Compound; Space group; Case; Functional; Remark; Result
LaY7O8H8; P4mm, No. 99; -; DFT (LDA); -; hole effective mass (harmonic mean over directions) 0.609 m₀
Ga4AlSb5; Imm2, No. 44; -; DFT-r2SCAN; -; hole effective mass (harmonic mean over directions) 0.088 m₀
Cd3ZnTeSe3; R3m; -; PBE+D3(BJ); -; hole effective mass (harmonic mean over directions) 0.154 m₀
CdZn3Se2Te2; Cmm2, No. 35; -; DFT-PBE; -; "hole effective mass (harmonic mean over directions) 0.175 m₀; G_Hill 21.10 GPa; Hill-averaged Young's modulus 55.01 GPa; ν_VRH 0.303; polycrystalline longitudinal sound velocity 3.740 km s⁻¹; aggregate shear-wave velocity V_S 1.986 km s⁻¹"
Zn2HfGeO6; R3, No. 146; -; DFT-PBE; -; hole effective mass (harmonic mean over directions) 3.613 m₀
B2Nb2SO7; Cm; -; DFT-PBEsol; -; "hole effective mass (harmonic mean over directions) 1.274 m₀; energy of mixing ΔE_mix (reference states: BNbO4 and BNbS4, both in space group I41/amd) 167.4 meV per atom"
Pb6S3Se2Te; C2/m, No. 12; -; DFT-PBE; doubtful; hole effective mass (harmonic mean over directions) 0.105 m₀
AlSe; C2/m, No. 12; nanosheet, number of layers: 4; r²SCAN+D3(BJ); -; hole effective mass (harmonic mean over directions) 0.781 m₀